Computed values

Calculations on ScSr2 (I4/mmm, #139) with rSCAN yield a min. optical phonon freq. at Γ (imag. as negative) of 79.35 cm-1.

Calculations on Y3ScS8 (P1) with r²SCAN yield a ⟨ε_∞⟩ of 6.646 and a zero-frequency electronic refractive index (directional average) of 2.578.

Calculations on CuAgLaY (F-43m, #216) with LDA yield a mean density of states in a window of roughly ±0.2 eV centred on E_F of 0.859 states/eV per atom.

Calculations on CuCo2Mg3 (Cmmm, #65) with PET-OMat-S (machine-learned potential) yield an average volume per atom of 14.3 Å³/atom.

With r²SCAN, we obtain for InNi4Lu (F-43m, #216) a min. optical phonon freq. at Γ (imag. as negative) of 121.5 cm-1.

With vdW-DF3-opt1, we obtain for LaScGa2 (Fm-3m) an average volume per atom of 22.1 Å³/atom.

Calculations on Al3Nb5 (Cmmm, #65) with GGA-PBEsol yield an average volume per atom of 16.7 Å³/atom.

Calculations on CsCu3Se2 (P-3m1) with GGA-PBEsol (remark: doubtful: two programs disagree under PBEsol) yield a CBM effective mass of 0.37 mₑ.